a mean-field microkinetic model on r²SCAN+rVV10//rev-vdW-DF2 (worse than guessing on published processes) run on thermal ALD cycle W(CH₃)₆ / purge / N₂O / purge for W on W(110), doses: 10 Pa for 2 s then 100 Pa for 10 s, with 5 s purges (remark: this model missed its lab check; the model has no sink for the precursor's carbon, so any that stays limits growth; saturation is unsure, as dense layers rebuild the surface; self-limited growth; not yet steady) finished: net number of W atoms deposited per unit area per cycle at 400 °C = 1.2 atoms/nm²